Calculated properties

W2Mo2S7Se (space group Pm, #6) | MACE-MPA-0+D3(BJ) (machine-learned potential) | E_f: -0.93 eV atom⁻¹
PbSiSb2 (space group P3m1, #156) | PBE (remark: doubtful: it includes the strain energy of another functional's geometry) | E_f: 0.33 eV atom⁻¹
In3Ga3As5Sb (space group Pm, #6) | PBE | E_f: -0.23 eV atom⁻¹
Ta8Nb2Si5 (space group C2/m) | r2SCAN+rVV10 | E_f: -0.01 eV atom⁻¹
MgCd5S3Se3 (space group Pm, #6) | LAK (remark: doubtful: it includes the strain energy of another functional's geometry) | E_f: -0.97 eV atom⁻¹
MnCoB2 (space group Pmn2_1, #31) | MACE-MPA-0 (machine-learned potential) | E_f: -0.43 eV atom⁻¹
CoNi3Si4 (space group R3, #146) | PBE | E_f: -0.47 eV atom⁻¹
BaCa3Al2Nb2O12 (space group I4mm, #107) | PBEsol | E_f: -3.00 eV atom⁻¹
Zn2Hg2SeSTe2 (space group Pmm2, #25) | SevenNet-0 (machine-learned potential) | E_f: -0.36 eV atom⁻¹
RbFeSnO4 (space group P31c, #159) | PBE+U | E_f: -1.84 eV atom⁻¹
SnReSe4 (space group P-3m1) | RPBE (remark: doubtful: it includes the strain energy of another functional's geometry) | E_f: 0.08 eV atom⁻¹
Rh2AuAg (space group P2/m) | AM05 (remark: doubtful: it includes the strain energy of another functional's geometry) | E_f: 0.22 eV atom⁻¹